Simulation summary

Compound; Symmetry; Functional; Magnetic anisotropy energy density [MJ/m³]; Magneto-crystalline anisotropy energy E_MCA [meV per magnetic atom]
orthorhombic NiRu; Pmmn, #59; r²SCAN with spin–orbit coupling; 0.055; 0.0083
trigonal MnO6PtTi; P-31c, #163; r²SCAN with spin–orbit coupling; 0.18; 0.10